Computed values

Ge1 Sb2 Ti5 (I4/mcm), (110) slab, terminated by Ti$_{2}$Sb$_{2}$ over 2 Ti / DFT (r2SCAN) / vacuum work function 3.86 eV
orthorhombic perovskite lanthanum gallate, native O interstitial (O$_\text{i}$), optimal growth conditions for forming the defect / r2SCAN with HSE06 band edges (remark: further charges may be stable) / formation energy for E$_{F}$ in the middle of the band gap 3.09 eV
Ge1 O4 Ti1 (P2$_{1}$/c), native O interstitial (O$_\text{i}$) / hybrid DFT (HSE06) (remark: further charges may be stable) / (0/−2) transition level above the valence band 2.14 eV / (0/−2) transition level below the conduction band 1.08 eV
Lu1 O2 Rb1 (R-3m), native Lu interstitial (Lu$_\text{i}$) / r2SCAN with HSE06 band edges (remark: further charges may be stable) / 300 K emission peak width (FWHM) for capture of a VBM hole by the +1 charge state 0.46 eV
CuB0.375In0.625S2 (I-42d), randomly mixed alloy / DFT (r2SCAN) / formation energy from the elements -0.51 eV/atom
Au3 Bi4 La3 (I-43d), self-trapped electron polaron / r2SCAN+rVV10 (remark: no self-trapped carrier was found) / E$_{trap}$ 0.00 eV
LiTl2CuS2 (Ibam) / r2SCAN+rVV10 / monolayer EA 2.49 eV / monolayer thickness t (top to bottom atomic plane) 5.75 angstrom / bulk interlayer spacing 8.26 angstrom / min. interlayer contact length 3.78 angstrom
Ac1 Bi3 S6 (P2$_{1}$/m), Mg replacing Ac (Mg$_\text{Ac}$), optimal growth conditions for forming the defect / r2SCAN+rVV10 with HSE06 band edges / defect formation energy of the +1 charge state for E$_{F}$ at the valence band edge 0.82 eV / defect formation energy of the 0 charge state for E$_{F}$ at the valence band edge 2.02 eV / defect formation energy of the -1 charge state for E$_{F}$ at the valence band edge 2.30 eV
cubic gallium(III) arsenide, Si replacing Ga complexed with a vacancy on the As sublattice (Si$_\text{Ga}$–V$_\text{As}$) / DFT (r2SCAN) (remark: Si_Ga–v_As(-1) can rearrange into a lower defect; Si_Ga–v_As can rearrange into a lower defect) / (0/−1) acceptor level above the valence band 0.85 eV
ilmenite-type NiMnO$_{3}$, (10-14) slab, terminated by O over 2 O / r2SCAN+U / surface formation energy 1.46 J/m²
MoSi2-type Au$_{2}$Al (I4/mmm), (110) slab, terminated by Au$_{2}$Al over Au$_{2}$Al / DFT (r2SCAN) / vacuum work function 4.80 eV
O8 Pb1 Rb2 Se2 (R-3m), (0001) slab, terminated by Rb over 3 O, from the bulk band edges / hybrid DFT (HSE06) / IP 5.51 eV
wurtzite AlN (P63mc), Au on Al's site / DD-RSH-CAM / zero-phonon transition energy for hole capture by the q = -2 defect 3.34 eV / d$_{FC}$ (hole capture, initial charge state -2) 0.63 eV / mean phonon energy of the q → q + 1 hole-capture transition with q = -2 71 meV / lower bound on the Huang–Rhys factor S for hole capture in charge state -2 8.8 / crossing-point barrier for nonradiative multiphonon hole capture by the center in charge state -2 2.91 eV / PL peak position for radiative hole capture by the -2 charge state 2.71 eV
V6MoMn (P4/mmm), (001) surface, ending in 2 V over VMo / DFT (r2SCAN) / vacuum work function 3.53 eV
HgCd3S4 (P-43m), S on Hg's site / r2SCAN+rVV10 with HSE06 band edges / (−1/−2) double acceptor level above the valence band 1.57 eV / (−1/−2) double acceptor level below the conduction band 0.09 eV
zirconium orthosilicate (I4$_{1}$/amd), F replacing O complexed with P replacing Si (F$_\text{O}$–P$_\text{Si}$) / PBE0 (remark: some electrons of F_O–P_Si(-4) may be the host's own; the host may rearrange around F_O(-1); some electrons of P_Si(-3) may be the host's own) / complex binding energy for F$_\text{O}$′ + P$_\text{Si}$′′′ → (F$_\text{O}$-P$_\text{Si}$)′′′′ (isolated defects minus complex) 1.67 eV
high-temperature germanium diselenide, substitutional Dy on the Ge site, 4e (0.17, 0.15, 0.28) / hybrid DFT (HSE06) (remark: 4f levels left out) / (+1/−1) transition level above the valence band 1.01 eV / (+1/−1) transition level below the conduction band 1.51 eV
monoclinic hafnia, Sr replacing Hf (Sr$_\text{Hf}$) / DFT (r2SCAN) (remark: the host may rearrange around Sr_Hf(0)) / metastable (0/−1) acceptor level above the valence band 0.38 eV
Sc2TeSe2 (Immm), interstitial Se, in the growth that favours it most / r2SCAN+rVV10 with HSE06 band edges (remark: further charges may be stable) / formation energy for E$_{F}$ in the middle of the band gap 1.26 eV
La2Y3Pd2 (C2/m), (100) surface, ending in Y over Y and LaPd and, on the other side, ending in Y over LaPd / DFT (r2SCAN) / mean surface excess energy per unit area 0.97 J/m² / half the trace of the mean surface stress tensor (tensile positive) 0.2 N/m
diamond cubic silicon (Fd-3m), substitutional Pt atom complexed with a substitutional S atom (Pt$_\text{Si}$–S$_\text{Si}$) / hybrid DFT (HSE06) (remark: another spin is within 0.1 eV) / total magnetic moment in charge state 0 2 μB
Ag2BeGeSe4 (I-4), V on Ge's site / r2SCAN with HSE06 band edges / 300 K emission peak width (FWHM) for capture of a VBM hole by the -1 charge state 0.21 eV
cubic yttria (Ia-3), N replacing O complexed with a vacancy on the Y sublattice (N$_\text{O}$–V$_\text{Y}$) / hybrid DFT (HSE06) / (+4/+2) transition level above the valence band 0.86 eV / (+4/+2) transition level below the conduction band 4.79 eV / (+2/+1) double donor level above the valence band 2.21 eV / (+2/+1) double donor level below the conduction band 3.45 eV / (+1/0) donor level above the valence band 2.44 eV / (+1/0) donor level below the conduction band 3.22 eV
Mg1 Ru1 Sn4 (I4/mcm), (101) slab, terminated by a half layer of Mg over Sn / DFT (r2SCAN) / perpendicular relaxation of the outermost magnesium atoms away from the slab's central plane -0.19 angstrom